[HSE06 hybrid DFT] MgTl2SnS4 (I-42m), Ti substituting for Sn, 1 in 4: substitution energy = -2.71 eV
[r2SCAN+SOC] orthorhombic AlPd5Sc2 (Pbam), W_Sc defect, 1 in every 8 substituted (remark: doubtful: it includes the strain energy of another functional's geometry): substitution energy = 4.53 eV
[r2SCAN meta-GGA] monoclinic Al2GaSb3 (P2), In_Ga defect, 1 in every 4 substituted: substitution energy = 0.03 eV
[HSE06 hybrid DFT] tetragonal Al4Cu3Ru (P4/mmm), In_Al defect, 1 in every 16 substituted: substitution energy = 1.13 eV
[rev-vdW-DF2] orthorhombic Rh3IrY2Ge4 (C222), Pb_Ge defect (next to 1 Ge and 4 Rh), 1 in every 12 substituted (remark: doubtful: it includes the strain energy of another functional's geometry): substitution energy = 2.32 eV
[PET-OMAD-S (machine-learned potential)] trigonal IrGe4 (P3121), In_Ge defect (site 2 of 3), 1 in every 24 substituted: substitution energy = 0.48 eV
[SevenNet-l3i5 (machine-learned potential)] TiSn3S8 (P3m1), Cl substituting for S (site 7 of 8), 1 in 24 (remark: doubtful: it includes the strain energy of another functional's geometry): substitution energy = -0.62 eV
[SevenNet-0 (machine-learned potential)] tetragonal AlPtRuTi (P4mm), Zr_Ti defect, 1 in every 8 substituted: substitution energy = 0.40 eV
[PET-MAD-S 1.6 (machine-learned potential)] rhombohedral VTaHfC2 (R3m), Si_C defect (next to 3 Ta and 3 V), 1 in every 14 substituted: substitution energy = 2.55 eV
[DFT (PBEsol)] hexagonal Bi2Si3O9 (P63/m), Mg_Bi defect, 1 in every 4 substituted: substitution energy = -0.35 eV
[HSE06 hybrid DFT] monoclinic ZrIn2Se3 (P21/m), S_Se defect (3-fold site), 1 in every 12 substituted (remark: doubtful: it includes the strain energy of another functional's geometry): substitution energy = -0.28 eV
[PET-OMat-S (machine-learned potential)] hexagonal palladium monotelluride, Ta_Pd defect, 1 in every 16 substituted: substitution energy = 0.85 eV